First-principles data

WC predicts that Pb2OS (#166) has a lowest optical-branch frequency at the BZ center (negative for an imaginary mode) of 58.59 cm-1. GGA-PBE predicts that MnFeGe4 (#97) has a total magnetic moment per atom of 0.42 μB/atom. CHGNet 0.3.0 (machine-learned potential) gives thortveitite-type Ca2As2O7 (C2/m) a mean atomic volume of 15.1 Å3/atom. r2SCAN meta-GGA predicts that a sheet of ZrS2 has an ionization energy of 6.81 eV. GGA-PBE gives SrTiO3 (Amm2) a unit-cell edge length a of 3.930 angstrom, a cell parameter along the b axis of 5.592 angstrom, a unit-cell edge length c of 5.612 angstrom, a D_calc of 4.941 g/cm^3, a mean NN distance of 2.062 angstrom and a shortest center-to-vertex distance in the Sr coordination polyhedron of 2.683 angstrom. Experiment gives SrTiO3 (tausonite, cubic perovskite, Pm-3m) a density of 5.12 g/cm³. GGA-PBE predicts that Co5AgCu2 (#6) has a DOS within ~0.2 eV of EF of 1.020 states/eV per atom, a DOS spin polarization near EF of -71.60 % and a largest on-site spin moment of 1.715 μB. GGA-PBEsol gives CsHg4As3 (#123) (with the lattice vectors of CsCd4As3) a DOS within ~0.2 eV of EF of 0.230 states/eV per atom. PBE+U predicts that CoZn4O5 (#156) has an E_f of -1.68 eV per atom. GGA-PBEsol predicts that a sheet of AgBP2S6 (biaxial in-plane strain ε = +1.5%) has a conduction band minimum below the vacuum level of 4.66 eV. DFT-LDA predicts that Ag2Cu3AuSn2 (#6) has a shortest center-to-vertex distance in the Cu coordination polyhedron of 2.670 angstrom and a first-shell Cu bond distance (max.) of 2.970 angstrom. PBE+D3(BJ) gives CaCdGe (P-62m) a mean atomic volume of 22.7 Å3/atom. PET-OMAD-S (machine-learned potential) predicts that InYAl2N4 (#25) has an E_f of -0.98 eV per atom. EAM (force field) predicts that CoAl2 (P-3m1) (remark: doubtful: it relaxed to a cell whose proportions differ from the given one's by over 8%) has a modulus of rigidity (Hill average) of 43.68 GPa, a Young's modulus (Voigt–Reuss–Hill average) of 113.4 GPa, a C11 of 156.1 GPa, a C12 of 64.94 GPa, a C13 of 57.63 GPa and a C33 of 168.8 GPa. DFT-LDA gives FeCoPt (#107) a calculated energy band gap of 0.00 eV. GGA-PBEsol predicts that KAsO2 (#57) ((100)-plane biaxial strain: +2%) (remark: without LO-TO splitting) has a highest phonon wavenumber at q = 0 (without LO–TO splitting) of 822 cm-1. GGA-PBE gives Sc2Ru3Pd3C2 (P-4m2) (on the lattice of Sc2Ru3Ni3C2) a mean NN distance of 2.151 angstrom and a mean bond length between the Pd site and its 2 nearest neighbours of 1.995 angstrom.